DFT (LDA) run on hexagonal Cs2AgAuTe2 [P-6m2] finished: elastic constant C44 = 13.78 GPa, Poisson's ratio (Hill average) = 0.296, longitudinal speed of sound in a polycrystal = 2.879 km/s, transverse speed of sound in a polycrystal = 1.550 km/s, elastic Debye temperature = 158.7 K
vdW-DF3-opt1 run on cubic Nb3Rh [Pm-3n] finished: density of states within about 0.2 eV of the Fermi level = 0.812 states/eV per atom
rVV10 run on downeyite (SeO2) finished: formation energy = -0.77 eV/atom [lab value: formation enthalpy -230 kJ/mol (298 K)]
DFT (LDA) run on SrSiF [R-3m] finished: formation energy = -2.26 eV/atom
r2SCAN+D3(BJ) run on trigonal LaH2I [P-3m1], +3.6% shear strain between [11-20] and [0001] finished: energy relative to the unstrained cell = 0.654 meV/atom, shear stress = 0.272 GPa
TASK run on triclinic Na2InAlSeS3 [P1] (remark: doubtful) finished: hole mass (harmonic mean over directions) = 0.973 m_e
DFT-PBEsol run on LaAlSn2 [P-3m1], on the lattice of LaAlGe2 finished: mean distance to the nearest neighbour = 2.701 Å, mean distance from the Sn site to its first shell of neighbours = 2.609 Å
GLLB-SC run on CdZn3Se2Te2 [Cm] finished: calculated smallest direct gap = 1.189 eV
r2SCAN+SOC run on Hf2TiRh9 [P-3m1] finished: volume = 14.7 Å³/atom
MACE-MPA-0 (machine-learned potential) run on orthorhombic Mg7S3Te4 [Imm2] finished: formation energy = -1.08 eV/atom
PET-OMat-S+D3(BJ) (machine-learned potential) run on orthorhombic BaMg2SeS2 [Immm], -1.5% uniaxial strain along [001] finished: volume = 23.5 Å³/atom
MACE-MPA-0 (machine-learned potential) run on rhombohedral HfZr3Mo6Cr2 [R3m] finished: transverse speed of sound in a polycrystal = 2.662 km/s, elastic Debye temperature = 342.8 K
DFT-HSE06 run on hexagonal WMo3Ru4 [P-6m2] finished: volume = 14.3 Å³/atom
DFT-PBEsol run on orthorhombic Cr2FeAl [Pmmm] (remark: doubtful) finished: lattice constant a = 2.894 Å, lattice constant b = 3.874 Å, lattice constant c = 4.104 Å, density = 6.743 g/cm³, mean distance to the nearest neighbour = 2.418 Å, shortest distance from Al to its first shell of neighbours = 2.418 Å
MACE-MPA-0+D3(BJ) (machine-learned potential) run on wolframite-type ScNbO4 [P2/c], +1% uniaxial strain along [001] finished: volume = 11.9 Å³/atom
DFT-PBEsol run on cubic LaYPdZn [F-43m] finished: bulk modulus = 73 GPa
DFT-r2SCAN run on monoclinic Sc6AlGaSi4 [C2/m], -0.8% biaxial strain in the (001) plane finished: volume = 18.4 Å³/atom
rVV10 run on trigonal ZrPtS2Te2 [P3m1] finished: elastic constant C44 = 7.16 GPa, Poisson's ratio (Hill average) = 0.302
DFT-PBEsol run on monoclinic SrGeAs2O8 [C2/m] finished: elastic Debye temperature = 442.7 K
DFT-HSE06 run on cubic Pd7Au [Fm-3m] finished: formation energy = -0.02 eV/atom
DFT-HSE06 run on rhombohedral RbAg2YCl6 [R-3] (remark: without LO-TO splitting) finished: highest zone-center phonon = 253 cm-1
DFT-r2SCAN run on hexagonal Nb2BAs [P63/mmc] finished: lattice constant a = 3.387 Å, lattice constant c = 12.00 Å, density = 7.564 g/cm³, mean distance to the nearest neighbour = 2.387 Å
DFT-PBEsol run on LaYO3 [P3m1], -2.25% biaxial strain in the (0001) plane, other dimensions held finished: energy relative to the unstrained cell = 18.83 meV/atom, mean in-plane stress, positive in tension = -9.309 GPa
PET-OMat-S (machine-learned potential) run on rhombohedral InGa3AlSb5 [R3m], +2% biaxial strain in the (0001) plane, other dimensions held finished: lowest optical phonon at the zone centre (negative if imaginary) = 28.85 cm⁻¹